Relaxed structures from a DFT study of an adlayer of Me-amd on Al/Cu-terminated θ-CuAl2(101)

They can include metastable forms and reference structures, such as a clean host or a free molecule. Learned potentials proposed many of the starting structures, and made any amorphous part.

A slab (Al64C28Cu32H63N14), relaxed in rev-vdW-DF2 with the first 40 atoms held:
201
Lattice="14.366 0 0 -5.9777 13.0633 0 0 0 25" pbc="T T F"
Al 4.841 0.175 6
Al 9.481 1.808 6
Al -0.245 3.441 6
Al 4.395 5.074 6
Al 9.035 6.707 6
Al -0.691 8.339 6
Al 3.949 9.972 6
Al 8.589 11.605 6
Cu 0.677 1.055 6.348
Cu 5.317 2.688 6.348
Cu 9.958 4.321 6.348
Cu 0.232 5.954 6.348
Cu 4.872 7.587 6.348
Cu 9.512 9.22 6.348
Cu -0.214 10.852 6.348
Cu 4.426 12.485 6.348
Al 12.49 0.901 6.696
Al 2.764 2.534 6.696
Al 7.404 4.167 6.696
Al -2.322 5.8 6.696
Al 2.318 7.433 6.696
Al 6.958 9.066 6.696
Al -2.768 10.699 6.696
Al 1.872 12.332 6.696
Al 7.045 1.556 7.896
Al 11.685 3.189 7.896
Al 1.959 4.822 7.896
Al 6.599 6.455 7.896
Al -3.127 8.088 7.896
Al 1.513 9.721 7.896
Al 6.153 11.353 7.896
Al -3.573 12.986 7.896
Cu 4.492 1.402 8.244
Cu 9.132 3.035 8.244
Cu -0.594 4.668 8.244
Cu 4.046 6.301 8.244
Cu 8.686 7.934 8.244
Cu -1.04 9.567 8.244
Cu 3.6 11.2 8.244
Cu 8.24 12.833 8.244
Al 10.015 0.653 8.564
Al 0.212 2.276 8.574
Al 4.905 3.931 8.581
Al 9.512 5.56 8.578
Al -0.169 7.192 8.581
Al 4.5 8.832 8.588
Al 9.144 10.436 8.565
Al -0.57 12.101 8.618
Al 2.727 2.502 9.598
Al 7.358 4.119 9.624
Al -2.354 5.764 9.64
Al 2.299 7.421 9.622
Al 6.949 9.032 9.621
Al -2.779 10.693 9.643
Al 1.895 12.294 9.623
Al 12.402 0.846 9.829
Cu 7.348 11.541 10.077
Cu 3.713 0.119 10.222
Cu -1.546 3.375 10.228
Cu 3.1 5.033 10.187
Cu 7.759 6.652 10.219
Cu -1.873 8.305 10.221
Cu 2.804 9.911 10.242
Cu 8.167 1.784 10.302
Al 10.421 2.768 10.367
Al 9.873 8.073 10.438
Al -4.819 12.885 10.408
Al 0.183 9.709 10.492
Al 0.418 4.982 10.56
Al 5.091 6.45 10.565
Al 4.776 11.468 10.663
Al 5.611 1.769 10.767
Al 0.234 2.132 11.435
Al 9.133 10.334 11.544
Cu 7.243 0.13 11.788
Cu 2.078 3.564 11.756
Cu 6.801 5.084 11.832
Cu -2.896 6.836 11.793
Cu 6.607 10.14 11.83
Al 9.775 0.575 11.918
Cu 1.844 8.417 11.859
Cu -3.223 11.713 11.895
Al -0.335 7.219 11.998
Al 4.56 3.973 12.073
Al 11.388 4.469 12.073
Al 2.917 1.341 12.25
Cu 12.195 1.911 12.247
Al 6.689 7.769 12.222
Al 4.319 9.121 12.227
Al 7.353 12.73 12.219
Al 8.558 3.415 12.25
Al 2.304 6.108 12.291
Al 9.16 6.108 12.303
Al -2.335 9.535 12.325
Al 1.825 10.937 12.375
Al -0.899 12.346 12.421
H -0.238 5.105 13.715
H 4.492 11.993 13.746
N 9.601 0.808 13.881
N -0.886 7.099 13.92
H 5.78 2.709 14.028
N 4.189 4.059 14.04
H 4.731 6.729 13.973
N 8.629 2.894 14.128
N 9.023 6.874 14.137
N 6.749 7.168 14.078
H 6.325 10.025 14.123
H 8.48 10.81 14.068
N 7.591 12.701 14.131
N 2.834 0.969 14.173
H 0.972 1.924 14.175
N 2.606 5.767 14.184
N -1.999 9.125 14.214
N 4.274 9.683 14.167
N 2.015 10.195 14.227
N 12.537 1.715 14.271
H 11.069 6.683 14.266
N -1.034 13.056 14.29
H -0.033 10.517 14.402
H 1.039 12.851 14.434
H 7.656 4.684 14.511
C -0.729 5.748 14.464
H 1.601 7.563 14.463
H -2.911 10.966 14.509
C 4.138 12.683 14.525
H 11.463 3.482 14.563
C 9.121 1.766 14.661
H -1.714 5.311 14.678
C 5.514 6.784 14.736
C -1.455 8.007 14.723
C 5.121 3.207 14.756
C 3.371 4.815 14.76
C 7.878 7.073 14.784
C 8.325 11.625 14.791
C 3.829 0.444 14.894
C 13.125 0.686 14.862
C 1.726 1.579 14.897
C 10.226 6.888 14.936
C 3.15 9.877 14.862
C 5.526 9.947 14.878
C 0.793 10.128 15.009
C 6.174 0.098 15.071
C 12.108 2.801 15.139
C 8.255 3.947 15.059
C 2.159 6.838 15.069
C -2.546 10.128 15.123
H -5.038 11.947 15.124
H 3.36 12.168 15.105
H 5.622 5.797 15.205
H 4.992 12.907 15.178
H 4.619 2.43 15.344
H 0.552 9.089 15.271
H 6.358 1.142 15.371
H 5.748 3.795 15.444
H -0.13 5.711 15.386
H 10.377 7.861 15.424
H 5.489 10.895 15.435
H 2.062 2.464 15.467
H -1.396 3.386 15.513
H 9.148 4.453 15.472
H 3.02 7.356 15.518
H 5.176 7.491 15.511
H 1.256 0.883 15.6
H 5.824 9.161 15.589
H 10.222 6.111 15.727
H -3.407 9.751 15.708
H 7.785 11.197 15.654
H -1.794 10.521 15.829
H 7.658 3.578 15.906
H 1.513 6.496 15.895
H 0.852 10.71 15.941
H 11.542 2.456 16.019
H 0.21 12.547 15.986
C 9.1 1.606 16.169
C -1.472 7.737 16.215
C 3.315 4.686 16.269
C 7.861 7.167 16.292
C 3.659 0.34 16.396
C 13.277 0.682 16.372
H -2.03 6.818 16.448
C 3.155 9.788 16.377
H 9.681 0.745 16.509
H 8.065 1.471 16.526
H 3.786 3.769 16.631
H 2.27 4.695 16.613
H -0.446 7.581 16.583
H 8.54 7.969 16.621
H -3.235 12.831 16.617
H -0.67 1.635 16.725
H 9.492 2.5 16.67
H 6.862 7.386 16.679
H 2.315 9.182 16.742
H 4.084 9.345 16.75
H 7.939 12.935 16.733
H 3.819 5.537 16.76
H 8.219 6.237 16.762
H -1.915 8.558 16.786
H 3.051 10.788 16.835
H 12.293 0.571 16.858
H 3.535 1.322 16.881
H -1.478 12.891 16.872

A slab (Al64C32Cu32H72N16), relaxed in rev-vdW-DF2 with the first 40 atoms held:
216
Lattice="14.366 0 0 -5.9777 13.0633 0 0 0 25" pbc="T T F"
Al 4.841 0.175 6
Al 9.481 1.808 6
Al -0.245 3.441 6
Al 4.395 5.074 6
Al 9.035 6.707 6
Al -0.691 8.339 6
Al 3.949 9.972 6
Al 8.589 11.605 6
Cu 0.677 1.055 6.348
Cu 5.317 2.688 6.348
Cu 9.958 4.321 6.348
Cu 0.232 5.954 6.348
Cu 4.872 7.587 6.348
Cu 9.512 9.22 6.348
Cu -0.214 10.852 6.348
Cu 4.426 12.485 6.348
Al 12.49 0.901 6.696
Al 2.764 2.534 6.696
Al 7.404 4.167 6.696
Al -2.322 5.8 6.696
Al 2.318 7.433 6.696
Al 6.958 9.066 6.696
Al -2.768 10.699 6.696
Al 1.872 12.332 6.696
Al 7.045 1.556 7.896
Al 11.685 3.189 7.896
Al 1.959 4.822 7.896
Al 6.599 6.455 7.896
Al -3.127 8.088 7.896
Al 1.513 9.721 7.896
Al 6.153 11.353 7.896
Al -3.573 12.986 7.896
Cu 4.492 1.402 8.244
Cu 9.132 3.035 8.244
Cu -0.594 4.668 8.244
Cu 4.046 6.301 8.244
Cu 8.686 7.934 8.244
Cu -1.04 9.567 8.244
Cu 3.6 11.2 8.244
Cu 8.24 12.833 8.244
Al 10.044 0.645 8.581
Al 0.329 2.276 8.579
Al 4.963 3.911 8.58
Al 9.601 5.54 8.579
Al -0.122 7.176 8.576
Al 4.521 8.808 8.58
Al 9.156 10.441 8.579
Al -0.566 12.076 8.579
Al 12.465 0.902 9.739
Al -2.792 10.701 9.746
Al 2.734 2.527 9.769
Al 7.379 4.163 9.757
Al -2.357 5.784 9.762
Al 2.295 7.433 9.754
Al 6.928 9.049 9.772
Al 1.842 12.32 9.771
Cu 3.664 0.097 10.125
Cu 8.317 1.737 10.143
Cu -1.42 3.356 10.116
Cu 3.233 4.998 10.137
Cu 7.863 6.622 10.121
Cu -1.855 8.258 10.127
Cu 2.78 9.892 10.123
Cu 7.427 11.522 10.134
Al 5.864 1.5 10.45
Al 0.784 4.769 10.441
Al 10.061 8.034 10.436
Al 4.979 11.298 10.444
Al 10.481 3.145 10.456
Al 5.4 6.413 10.453
Al 0.312 9.678 10.46
Al -4.779 12.943 10.464
Al -0.02 7.113 11.45
Al 10.159 0.578 11.46
Al 0.397 2.208 11.464
Al 5.068 3.845 11.458
Al 9.672 5.467 11.47
Al 4.598 8.739 11.47
Al 9.265 10.376 11.459
Al -0.498 11.998 11.46
Cu 7.564 0.373 12.091
Cu 12.169 2.058 12.112
Cu 2.469 3.658 12.107
Al -1.38 4.7 12.135
Cu 7.081 5.32 12.113
Cu -2.627 6.9 12.08
Cu 1.997 8.586 12.109
Cu 6.664 10.162 12.106
Cu -3.08 11.844 12.115
Al 3.68 1.441 12.154
Al 8.238 3.075 12.192
Al 3.165 6.346 12.171
Al 7.914 7.959 12.15
Al -1.962 9.589 12.16
Al 2.82 11.228 12.155
Al 7.306 12.866 12.154
H 5.407 2.687 13.905
H 0.434 5.873 13.862
H 9.754 9.105 13.88
H 4.571 12.447 13.91
H 0.768 0.881 13.952
N 4.054 1.147 14.008
N -1.011 4.42 13.992
N 3.438 6.073 14.048
N 8.317 7.642 13.997
N -1.66 9.247 14.023
H -0.09 10.573 14.032
N 3.217 10.905 14.004
N 7.646 12.551 14.01
N 7.429 0.737 14.073
N 12.038 2.547 14.092
N 8.5 2.77 14.072
N 2.38 4.032 14.099
N 6.947 5.807 14.092
N -2.707 7.202 14.074
H 4.175 7.989 14.082
N 1.888 9.038 14.095
N 6.594 10.51 14.105
N -3.192 12.302 14.099
H 9.157 4.71 14.175
H 10.981 5.271 14.204
H -0.168 12.553 14.212
H 0.722 2.844 14.322
H 6.002 8.555 14.303
H 10.372 1.366 14.38
H 5.236 4.691 14.376
H 0.174 7.927 14.382
H -4.87 11.137 14.377
C -0.202 5.427 14.635
C 9.11 8.658 14.646
C 3.436 0.195 14.731
C 0.046 0.498 14.681
C 8 1.713 14.742
C 4.826 2.169 14.675
C 12.721 3.486 14.72
C 2.948 5.027 14.744
C 7.644 6.732 14.725
C -2.189 8.226 14.72
C 2.554 9.981 14.728
C -0.871 10.241 14.721
C 7.118 11.545 14.729
C 3.969 11.941 14.672
C 9.116 3.837 14.829
C 4.077 7.147 14.773
C 0.721 12.789 14.801
H 11.872 0.629 14.946
C 11.318 1.573 14.884
H 2.206 2.097 14.918
C 1.653 3.039 14.858
H 6.705 3.878 14.891
C 6.197 4.847 14.87
C 11.087 6.133 14.859
H 1.646 7.104 14.866
C 1.14 8.073 14.867
C 6.043 9.45 14.919
H -3.378 10.379 14.924
C -3.921 11.329 14.881
H 1.304 11.869 14.909
H -0.561 1.339 15.037
H -1.463 11.113 15.018
H 10.139 3.595 15.138
H -0.798 6.23 15.086
H 5.08 6.878 15.121
H 8.504 9.461 15.084
H 4.199 2.91 15.189
H 3.327 12.691 15.156
H 10.089 6.38 15.251
H 5.018 9.666 15.258
H 5.533 1.761 15.403
H 0.453 5.017 15.408
H 9.758 8.257 15.433
H 4.658 11.549 15.429
H 0.612 0.1 15.531
H 3.492 7.49 15.64
H -0.378 9.84 15.614
H 8.542 4.116 15.725
H -2.652 5.839 15.717
H 6.362 0.037 15.803
H 6.647 9.226 15.813
H 11.1 1.9 15.912
H 1.392 3.348 15.883
H 6.01 5.153 15.912
H 0.97 8.363 15.916
H -4.13 11.642 15.916
C 3.482 0.246 16.248
C -1.578 3.522 16.236
C 7.669 6.8 16.241
C -2.173 8.29 16.238
C 2.557 10.069 16.246
C 7.145 11.631 16.245
C 8.098 1.706 16.258
C 3.05 5.054 16.259
H 4.121 1.053 16.615
H 9.053 2.132 16.586
H 13.182 2.575 16.638
H -0.947 4.337 16.603
H 3.963 5.567 16.581
H 6.655 6.969 16.638
H 8.301 7.614 16.608
H -1.229 7.886 16.642
H -2.266 9.326 16.588
H 1.535 10.228 16.625
H 3.171 10.898 16.609
H 7.165 12.674 16.584
H 2.474 0.412 16.663
H 8.023 0.694 16.668
H 7.298 2.319 16.711
H 11.784 3.662 16.667
H 3.065 4.045 16.686
H 2.198 5.599 16.704
H 8.033 5.858 16.679
H -2.99 7.707 16.678
H 2.931 9.141 16.704
H 6.268 11.148 16.692
H 8.038 11.128 16.656
H -2.126 12.36 16.666

A slab (Al64C32Cu32H72N16), relaxed in rev-vdW-DF2 with the first 40 atoms held:
216
Lattice="14.366 0 0 -5.9777 13.0633 0 0 0 25" pbc="T T F"
Al 4.841 0.175 6
Al 9.481 1.808 6
Al -0.245 3.441 6
Al 4.395 5.074 6
Al 9.035 6.707 6
Al -0.691 8.339 6
Al 3.949 9.972 6
Al 8.589 11.605 6
Cu 0.677 1.055 6.348
Cu 5.317 2.688 6.348
Cu 9.958 4.321 6.348
Cu 0.232 5.954 6.348
Cu 4.872 7.587 6.348
Cu 9.512 9.22 6.348
Cu -0.214 10.852 6.348
Cu 4.426 12.485 6.348
Al 12.49 0.901 6.696
Al 2.764 2.534 6.696
Al 7.404 4.167 6.696
Al -2.322 5.8 6.696
Al 2.318 7.433 6.696
Al 6.958 9.066 6.696
Al -2.768 10.699 6.696
Al 1.872 12.332 6.696
Al 7.045 1.556 7.896
Al 11.685 3.189 7.896
Al 1.959 4.822 7.896
Al 6.599 6.455 7.896
Al -3.127 8.088 7.896
Al 1.513 9.721 7.896
Al 6.153 11.353 7.896
Al -3.573 12.986 7.896
Cu 4.492 1.402 8.244
Cu 9.132 3.035 8.244
Cu -0.594 4.668 8.244
Cu 4.046 6.301 8.244
Cu 8.686 7.934 8.244
Cu -1.04 9.567 8.244
Cu 3.6 11.2 8.244
Cu 8.24 12.833 8.244
Al 10.045 0.644 8.579
Al 0.327 2.277 8.58
Al 4.956 3.91 8.579
Al 9.606 5.542 8.579
Al -0.128 7.175 8.579
Al 4.52 8.807 8.582
Al 9.15 10.442 8.579
Al -0.569 12.074 8.579
Al 12.468 0.904 9.74
Al 7.378 4.166 9.742
Al 2.293 7.432 9.743
Al -2.794 10.698 9.743
Al 2.729 2.514 9.78
Al -2.357 5.777 9.779
Al 6.922 9.048 9.776
Al 1.835 12.309 9.774
Cu 3.657 0.095 10.119
Cu 8.32 1.733 10.139
Cu -1.426 3.359 10.12
Cu 3.234 4.999 10.142
Cu 7.854 6.625 10.116
Cu -1.852 8.264 10.141
Cu 2.772 9.888 10.117
Cu 7.426 11.528 10.145
Al 5.872 1.488 10.438
Al 0.79 4.757 10.438
Al 10.066 8.02 10.44
Al 4.982 11.288 10.437
Al 10.467 3.148 10.462
Al 5.382 6.415 10.46
Al 0.296 9.679 10.463
Al -4.796 12.945 10.467
Al 10.158 0.572 11.453
Al 0.377 2.199 11.469
Al 5.071 3.834 11.454
Al 9.652 5.461 11.469
Al -0.013 7.103 11.455
Al 4.578 8.73 11.481
Al 9.261 10.366 11.451
Al -0.521 11.991 11.468
Cu 7.561 0.359 12.075
Cu 12.144 2.066 12.106
Cu 2.481 3.632 12.09
Cu 7.063 5.32 12.092
Cu -2.608 6.889 12.078
Al 7.918 7.954 12.149
Cu 1.98 8.595 12.098
Cu 6.663 10.162 12.101
Al 2.852 11.221 12.149
Cu -3.108 11.854 12.095
Al 3.742 1.423 12.16
Al 8.169 3.059 12.193
Al -1.336 4.687 12.16
Al 3.096 6.337 12.188
Al -2.006 9.591 12.194
Al 7.247 12.858 12.191
H 0.447 5.83 13.947
H 9.778 9.038 13.92
H 4.641 12.371 13.926
N 4.08 1.094 14.023
H 5.537 2.542 13.962
N -0.993 4.366 14.023
N 8.292 7.617 14
N 3.204 10.903 14.008
N 7.45 0.633 14.064
H -0.183 1.441 14.088
H 1.681 1.998 14.137
N 11.958 2.561 14.082
N 8.378 2.742 14.08
N 2.388 3.928 14.084
H 10.906 5.241 14.096
N 6.863 5.827 14.059
N 3.31 6.04 14.076
N -2.711 7.159 14.068
N 1.79 9.1 14.067
N -1.797 9.274 14.083
N 6.586 10.463 14.098
H 0.733 11.775 14.091
N -3.319 12.357 14.062
N 7.496 12.578 14.079
H 8.993 4.702 14.209
H 3.992 7.982 14.17
H 5.909 8.52 14.221
H -4.983 11.153 14.223
H -1.18 11.233 14.212
H 10.268 1.397 14.294
H 5.172 4.661 14.27
H 0.091 7.948 14.287
C 3.372 0.187 14.722
C 7.919 1.66 14.743
C 4.884 2.08 14.709
C 12.671 3.462 14.731
C -0.195 5.362 14.701
C 7.583 6.72 14.711
C -2.246 8.188 14.746
C 9.103 8.607 14.668
C 2.504 9.999 14.718
C 3.998 11.905 14.68
C -0.252 0.602 14.786
C 11.187 1.605 14.846
C 1.796 2.836 14.824
C 8.995 3.81 14.84
C 6.098 4.861 14.814
C 2.854 4.964 14.751
C 11.052 6.064 14.796
C 3.938 7.109 14.826
C 1.025 8.134 14.823
C -1.176 10.341 14.842
C -4.097 11.398 14.813
C 7.07 11.496 14.761
C 0.874 12.598 14.791
H 6.633 3.91 14.892
H 1.552 7.178 14.883
C 6.018 9.384 14.876
H 11.719 0.654 14.954
H -3.545 10.464 14.963
H 0.761 0.353 15.115
H 10.034 3.588 15.102
H 4.957 6.857 15.135
H 8.51 9.427 15.091
H -0.136 10.116 15.099
H 3.393 12.698 15.144
H 4.289 2.879 15.176
H 0.797 3.083 15.216
H -0.796 6.155 15.17
H 10.068 6.326 15.211
H -0.112 12.855 15.205
H 5.016 9.632 15.262
H 5.52 1.639 15.486
H 0.453 4.932 15.474
H 9.717 8.183 15.471
H 4.646 11.483 15.456
H 11.672 5.701 15.629
H 1.495 12.237 15.625
H 13.543 0.948 15.66
H 2.408 2.499 15.674
H 3.372 7.394 15.726
H 6.635 9.097 15.741
H 8.454 4.05 15.767
H 5.844 5.187 15.836
H -1.713 10.579 15.772
H -4.425 11.756 15.803
H 10.919 1.95 15.857
H 0.785 8.452 15.85
C 3.381 0.211 16.24
C 12.686 3.505 16.25
C 7.601 6.756 16.228
C 2.521 10.041 16.236
C 7.936 1.694 16.259
C 2.871 5.019 16.266
C -2.222 8.22 16.262
C 7.14 11.466 16.276
H 2.366 0.392 16.63
H 4.032 0.993 16.642
H 8.958 1.849 16.635
H 7.33 2.537 16.631
H 11.67 3.671 16.642
H -1.043 4.305 16.638
H 3.893 5.175 16.641
H 7.95 5.8 16.646
H 2.27 5.872 16.623
H 6.588 6.928 16.623
H 8.243 7.552 16.618
H -1.2 8.386 16.633
H -2.835 9.056 16.638
H 1.503 10.18 16.633
H 7.857 10.7 16.612
H 3.138 10.858 16.621
H -2.268 12.308 16.649
H 7.541 0.777 16.706
H 13.037 2.552 16.675
H 2.471 4.112 16.727
H -2.604 7.299 16.709
H 2.901 9.098 16.657
H 6.167 11.197 16.715
H 7.453 12.422 16.705

A slab (Al64C32Cu32H72N16), relaxed in rev-vdW-DF2 with the first 40 atoms held:
216
Lattice="14.366 0 0 -5.9777 13.0633 0 0 0 25" pbc="T T F"
Al 4.841 0.175 6
Al 9.481 1.808 6
Al -0.245 3.441 6
Al 4.395 5.074 6
Al 9.035 6.707 6
Al -0.691 8.339 6
Al 3.949 9.972 6
Al 8.589 11.605 6
Cu 0.677 1.055 6.348
Cu 5.317 2.688 6.348
Cu 9.958 4.321 6.348
Cu 0.232 5.954 6.348
Cu 4.872 7.587 6.348
Cu 9.512 9.22 6.348
Cu -0.214 10.852 6.348
Cu 4.426 12.485 6.348
Al 12.49 0.901 6.696
Al 2.764 2.534 6.696
Al 7.404 4.167 6.696
Al -2.322 5.8 6.696
Al 2.318 7.433 6.696
Al 6.958 9.066 6.696
Al -2.768 10.699 6.696
Al 1.872 12.332 6.696
Al 7.045 1.556 7.896
Al 11.685 3.189 7.896
Al 1.959 4.822 7.896
Al 6.599 6.455 7.896
Al -3.127 8.088 7.896
Al 1.513 9.721 7.896
Al 6.153 11.353 7.896
Al -3.573 12.986 7.896
Cu 4.492 1.402 8.244
Cu 9.132 3.035 8.244
Cu -0.594 4.668 8.244
Cu 4.046 6.301 8.244
Cu 8.686 7.934 8.244
Cu -1.04 9.567 8.244
Cu 3.6 11.2 8.244
Cu 8.24 12.833 8.244
Al 10.044 0.645 8.578
Al 0.328 2.276 8.581
Al 4.958 3.911 8.578
Al 9.608 5.542 8.581
Al -0.128 7.176 8.578
Al 4.522 8.808 8.581
Al 9.152 10.442 8.578
Al -0.564 12.074 8.581
Al 12.465 0.903 9.742
Al 7.379 4.169 9.742
Al 2.293 7.435 9.742
Al -2.793 10.701 9.742
Al 2.733 2.519 9.777
Al -2.353 5.784 9.777
Al 6.927 9.05 9.777
Al 1.841 12.316 9.777
Cu 3.664 0.093 10.118
Cu 8.318 1.729 10.14
Cu -1.422 3.359 10.118
Cu 3.232 4.994 10.14
Cu 7.858 6.625 10.118
Cu -1.854 8.26 10.14
Cu 2.773 9.891 10.118
Cu 7.427 11.526 10.14
Al 5.874 1.493 10.444
Al 0.788 4.759 10.444
Al 10.068 8.025 10.444
Al 4.982 11.291 10.444
Al 10.469 3.152 10.46
Al 5.383 6.418 10.46
Al 0.297 9.684 10.46
Al -4.788 12.95 10.46
Al 10.153 0.572 11.452
Al 0.394 2.206 11.472
Al 5.067 3.838 11.451
Al 9.674 5.472 11.472
Al -0.018 7.104 11.452
Al 4.588 8.738 11.472
Al 9.262 10.369 11.452
Al -0.498 12.004 11.472
Cu 7.566 0.371 12.114
Cu 12.148 2.059 12.097
Cu 2.48 3.636 12.114
Cu 7.062 5.325 12.097
Cu -2.606 6.902 12.114
Cu 1.976 8.591 12.097
Cu 6.674 10.168 12.114
Cu -3.11 11.857 12.097
Al 3.725 1.42 12.152
Al 8.175 3.069 12.175
Al -1.361 4.685 12.152
Al 3.089 6.335 12.175
Al 7.919 7.951 12.152
Al -1.997 9.601 12.175
Al 2.833 11.217 12.152
Al 7.283 12.867 12.175
H 5.61 2.499 13.9
H 0.524 5.765 13.9
H 9.804 9.031 13.9
H 4.718 12.297 13.9
N 4.129 1.069 13.997
H -0.067 1.46 14.024
N -0.956 4.335 13.997
H 9.212 4.726 14.024
N 8.323 7.6 13.997
H 4.127 7.992 14.024
N 3.238 10.866 13.997
H -0.959 11.258 14.024
N 7.525 0.704 14.115
N 11.983 2.539 14.075
N 8.441 2.817 14.059
N 2.439 3.97 14.115
N 6.897 5.805 14.075
N 3.355 6.083 14.059
N -2.647 7.236 14.115
N 1.812 9.07 14.075
N -1.73 9.349 14.059
N 6.634 10.502 14.115
N -3.275 12.336 14.075
N 7.55 12.615 14.059
H 10.329 1.327 14.258
H 1.827 2.011 14.285
H 5.242 4.593 14.258
H 11.107 5.277 14.284
H 0.157 7.859 14.258
H 6.021 8.543 14.285
H -4.929 11.125 14.258
H 0.935 11.809 14.285
C 3.422 0.178 14.716
C -0.178 0.642 14.743
C 4.93 2.079 14.65
C 12.702 3.444 14.716
C 9.101 3.908 14.743
C -0.156 5.345 14.65
C 7.616 6.709 14.716
C 4.016 7.174 14.743
C 9.124 8.611 14.65
C 2.531 9.975 14.716
C -1.07 10.439 14.743
C 4.038 11.877 14.65
C 8.016 1.748 14.758
C 2.93 5.013 14.758
C -2.156 8.279 14.758
C 7.124 11.545 14.758
C 11.202 1.602 14.853
C 1.886 2.898 14.913
C 6.116 4.867 14.852
C 11.166 6.163 14.913
C 1.03 8.133 14.853
C 6.08 9.429 14.913
C -4.056 11.399 14.852
C 0.994 12.695 14.913
H 0.82 0.371 15.096
H 11.756 0.677 15.059
H 4.328 2.903 15.051
H 10.1 3.637 15.095
H 6.67 3.942 15.059
H -0.758 6.169 15.051
H 5.014 6.903 15.096
H 1.584 7.208 15.059
H 8.522 9.435 15.051
H -0.072 10.169 15.095
H -3.502 10.474 15.059
H 3.436 12.701 15.051
H 0.866 3.119 15.263
H 10.146 6.385 15.263
H 5.06 9.651 15.263
H -0.026 12.917 15.263
H 5.541 1.678 15.466
H 0.455 4.944 15.466
H 9.735 8.21 15.466
H 4.649 11.476 15.466
H 13.614 1.03 15.597
H 8.528 4.295 15.597
H 3.443 7.561 15.597
H -1.643 10.827 15.597
H 10.855 2.001 15.819
H 2.489 2.657 15.804
H 5.769 5.266 15.819
H -2.597 5.922 15.803
H 0.683 8.532 15.819
H 6.683 9.188 15.803
H -4.403 11.798 15.819
H 1.596 12.454 15.804
C 3.423 0.237 16.232
C 12.704 3.503 16.232
C 7.617 6.769 16.232
C 2.532 10.035 16.232
C 8.092 1.743 16.273
C 3.006 5.01 16.273
C -2.08 8.275 16.273
C 7.2 11.541 16.273
H 2.413 0.468 16.607
H 4.099 1.006 16.619
H 8.782 0.957 16.622
H 11.693 3.735 16.607
H 3.698 4.225 16.622
H -0.986 4.271 16.619
H 6.607 7 16.607
H -1.388 7.491 16.622
H 8.293 7.537 16.619
H 1.521 10.266 16.607
H 3.208 10.803 16.619
H 7.893 10.757 16.622
H 7.111 1.52 16.719
H 12.991 2.538 16.674
H 8.443 2.696 16.68
H 2.026 4.783 16.719
H 7.905 5.804 16.674
H 3.354 5.963 16.68
H -3.06 8.049 16.719
H 2.819 9.07 16.674
H -1.732 9.228 16.68
H 6.22 11.315 16.719
H -2.267 12.335 16.674
H 7.548 12.495 16.68
